Computed values

We ran PBEsol on HSE06 geometries on an O vacancy (charge 0; 0.1 Å into the amorphous HfO2 from the interface; nearest its centre are Zn at 1.5 Å, Hf at 2.0 Å and O at 2.1 Å) in a stack of a-HfO₂/a-In₃GaZn₂O₈ stack (remark: atoms' shifts narrowly missed their lab check; one small model of the interface) and found that its initial-state Zn 2p binding-energy shift caused by the defect (one atom 1.5 Å from the defect's centre) is 0.45 eV, its initial-state Hf 4f binding-energy shift caused by the defect (one atom 2.0 Å from the defect's centre) is 0.29 eV, its initial-state O 1s binding-energy shift caused by the defect (one atom 2.1 Å from the defect's centre) is 0.34 eV, its initial-state Hf 4f binding-energy shift caused by the defect (one atom 2.3 Å from the defect's centre) is 0.14 eV, its initial-state Zn 2p binding-energy shift caused by the defect (one atom 2.6 Å from the defect's centre) is 0.22 eV and its initial-state O 1s binding-energy shift caused by the defect (one atom 2.6 Å from the defect's centre) is 0.24 eV.